First-principles data

Calculations on a defect pair of a tungsten atom occupying a hafnium lattice site and an yttrium atom occupying a hafnium lattice site (W_Hf–Y_Hf) in baddeleyite-type HfO2 (charge -1, spin 1, about C1 symmetry, nucleus: Y with 7 O at 2.17 to 2.36 Å, part of the defect, 3.31 Å from the atom with the most spin) with PBEsol on HSE06 geometries yield a net spin within the atom's Voronoi cell of 0.003 electrons.

With r2SCAN on HSE06 geometries, we obtain for Sn on P's site in zinc-blende GaP (F-43m) (charge +1, spin 1, about C3v symmetry, nucleus: P with 4 Ga at 2.32 to 2.37 Å, 3.99 Å from the atom with the most spin, mean of 3 alike) (remark: the ground state is unsure) a net spin within the atom's Voronoi cell of 0.025 electrons.

With PBEsol on HSE06 geometries, we obtain for Ge on Si's site next to Hf on Si's site in β-Si3N4 (P63/m) (charge -1, spin 1/2, about C1 symmetry, nucleus: Si with 4 N at 1.65 to 1.74 Å, 3.09 Å from the atom with the most spin) (remark: this charge is never the stable one) a net spin within the atom's Voronoi cell of 0.014 electrons.

Calculations on Mg on Si's site next to Si on C's site in 4H-SiC (P63mc) (4H polytype, charge +3, spin 1/2, on the quasi-cubic site of C and the quasi-cubic site of Si, about Cs symmetry, nucleus: Si with 3 C at 1.83 to 1.91 Å and 1 Mg at 2.37 Å, with the most spin, mean of 2 alike) with PBEsol on HSE06 geometries yield a net spin within the atom's Voronoi cell of 0.218 electrons.

With r2SCAN on HSE06 geometries, we obtain for a defect pair of a gallium atom occupying a hafnium lattice site and an yttrium atom occupying a zirconium lattice site (Ga_Hf–Y_Zr) in ordered Hf0.5Zr0.5O2 (Pc) (polar orthorhombic phase, Hf and Zr in alternate (001) planes, charge -1, spin 1/2, about C1 symmetry, nucleus: Y with 8 O at 2.13 to 3.05 Å, part of the defect, 2.42 Å from the atom with the most spin) (remark: this charge is never the stable one) a net spin within the atom's Voronoi cell of -0.003 electrons.

With PBEsol on HSE06 geometries, we obtain for Ge on Si's site next to interstitial Li in α-quartz SiO2 (P3221) (charge 0, spin 1/2, about C1 symmetry, nucleus: Si with 4 O at 1.61 to 1.63 Å, 3.3 Å from the atom with the most spin) (remark: this charge is never the stable one) a net spin within the atom's Voronoi cell of 0.003 electrons.

Calculations on a defect pair of substitutional oxygen and substitutional tin (O_C–Sn_C) in diamond (C) (charge +1, spin 1/2, about Cs symmetry, nucleus: C with 4 C at 1.49 to 1.55 Å, 1.49 Å from the atom with the most spin, mean of 2 alike) with r2SCAN on HSE06 geometries yield a net spin within the atom's Voronoi cell of 0.000 electrons.

With r2SCAN on HSE06 geometries, we obtain for a defect pair of a lanthanum atom occupying an aluminum lattice site and an oxygen monovacancy (La_Al–V_O) in α-Al2O3 (R-3c) (charge +1, spin 1/2, about C1 symmetry, nucleus: Al with 5 O at 1.78 to 2.00 Å, 2.94 Å from the atom with the most spin) a net spin within the atom's Voronoi cell of 0.156 electrons.

Calculations on a defect pair of a silicon atom occupying a boron lattice site and a boron monovacancy (Si_B–V_B) in BN (F-43m) (charge +1, spin 3/2, about Cs symmetry, nucleus: Si with 4 N at 1.65 to 1.71 Å, part of the defect, 4.03 Å from the atom with the most spin) with r2SCAN on HSE06 geometries yield a net spin within the atom's Voronoi cell of 0.003 electrons.

With r2SCAN on HSE06 geometries, we obtain for a defect pair of a magnesium atom occupying a gallium lattice site and an arsenic monovacancy (Mg_Ga–V_As) in ZB GaAs (charge +1, spin 1/2, about C3v symmetry, nucleus: Ga with 3 As at 2.42 to 2.43 Å, with the most spin, mean of 3 alike) (remark: this charge is never the stable one; not fully relaxed) a net spin within the atom's Voronoi cell of 0.179 electrons.

Calculations on Si on La's site next to a vacancy of O in hexagonal La2O3 (P-3m1) (charge +2, spin 1/2, on the O site with 6 La at a mean 2.73 Å, about Cs symmetry, nucleus: La with 7 O at 2.38 to 2.75 Å, 6.13 Å from the atom with the most spin) with r2SCAN on HSE06 geometries yield a net spin within the atom's Voronoi cell of 0.001 electrons.

Calculations on a vanadium atom occupying a titanium lattice site in anatase TiO2 (charge -1, spin 1, about C2v symmetry, nucleus: V with 6 O at 1.93 to 2.07 Å, part of the defect and with the most spin) with r2SCAN on HSE06 geometries yield a net spin within the atom's Voronoi cell of 1.660 electrons.

With PBEsol on HSE06 geometries, we obtain for a defect pair of a manganese atom occupying a gallium lattice site and a sulfur atom occupying a nitrogen lattice site (Mn_Ga–S_N) in wurtzite GaN (P63mc) (charge 0, spin 5/2, about Cs symmetry, nucleus: Mn with 3 N at 2.02 to 2.03 Å and 1 S at 2.33 Å, part of the defect and with the most spin) a net spin within the atom's Voronoi cell of 4.257 electrons.

With PBEsol on HSE06 geometries, we obtain for a manganese atom occupying an aluminum lattice site (Mn_Al) in wurtzite AlN (charge -1, spin 5/2, about C3v symmetry, nucleus: Mn with 4 N at 2.06 to 2.08 Å, part of the defect and with the most spin) a net spin within the atom's Voronoi cell of 4.292 electrons.

With DD-PBE0 on HSE06 geometries, we obtain for a defect pair of a fluorine atom occupying an oxygen lattice site and a silicon monovacancy (F_O–V_Si) in zircon-type ZrSiO4 (charge 0, spin 1/2, about Cs symmetry, nucleus: Si with 4 O at 1.62 to 1.63 Å, 3.38 Å from the atom with the most spin) a net spin within the atom's Voronoi cell of 0.000 electrons.

With DD-PBE0 on HSE06 geometries, we obtain for an iron atom occupying a silicon lattice site (Fe_Si) in zincblende Si0.5Ge0.5 (F-43m) (an ordered alloy, charge 0, spin 2, about C3v symmetry, nucleus: Si with 4 Ge at 2.40 to 2.42 Å, 3.88 Å from the atom with the most spin, mean of 3 alike) a net spin within the atom's Voronoi cell of 0.009 electrons.

With HSE, we obtain for a defect pair of substitutional carbon and substitutional nitrogen (C_Ge–N_Ge) in Ge-I (at the measured lattice, charge -2, spin 1/2, about C1 symmetry, nucleus: Ge with 3 Ge at 2.49 to 2.53 Å, with the most spin) (remark: probably depends on the cell's size) a net spin within the atom's Voronoi cell of 0.204 electrons, a s contribution to the site's PAW-sphere spin magnetisation of 0.056 electrons and a net p-electron spin within the atom's projector augmented-wave sphere of 0.079 electrons.

Calculations on a chromium atom occupying a germanium lattice site (Cr_Ge) in rutile GeO2 (P42/mnm) (charge -1, spin 3/2, about D2h symmetry, nucleus: Cr with 6 O at 1.94 to 1.97 Å, part of the defect and with the most spin) with PBEsol on HSE06 geometries yield a net spin within the atom's Voronoi cell of 2.711 electrons.

Calculations on a defect pair of substitutional gold and substitutional indium (Au_Si–In_Si) in diamond cubic Si (Fd-3m) (charge 0, spin 1, about C3v symmetry, nucleus: Si with 4 Si at 2.35 to 2.36 Å, 5.72 Å from the atom with the most spin, mean of 3 alike) with HSE (remark: the ground state is unsure) yield a net spin within the atom's Voronoi cell of 0.021 electrons, a s contribution to the site's PAW-sphere spin magnetisation of 0.001 electrons, a net p-electron spin within the atom's projector augmented-wave sphere of 0.009 electrons and an integrated d spin density inside the atomic PAW sphere of 0.001 electrons.

Calculations on a defect pair of a hafnium atom occupying an yttrium lattice site and interstitial hydrogen (Hf_Y–H_i) in cubic Y2O3 (charge -1, spin 1/2, on the Y site with 6 O at a mean 2.28 Å, about C1 symmetry, nucleus: Hf with 6 O at 2.06 to 2.14 Å, part of the defect, 3.52 Å from the atom with the most spin) with PBEsol on HSE06 geometries yield a net spin within the atom's Voronoi cell of 0.005 electrons.

With DD-PBE0 on HSE06 geometries, we obtain for Os on Zr's site in monoclinic ZrO2 (P21/c) (charge 0, spin 1, about C1 symmetry, nucleus: Zr with 7 O at 2.05 to 2.26 Å, 3.19 Å from the atom with the most spin) a net spin within the atom's Voronoi cell of 0.002 electrons.

With r2SCAN on HSE06 geometries, we obtain for a defect pair of a tantalum atom occupying a tin lattice site and a tin monovacancy (Ta_Sn–V_Sn) in tetragonal rutile SnO2 (charge -2, spin 1/2, about C1 symmetry, nucleus: Sn with 6 O at 2.02 to 2.08 Å, 2.07 Å from the atom with the most spin) a net spin within the atom's Voronoi cell of -0.007 electrons.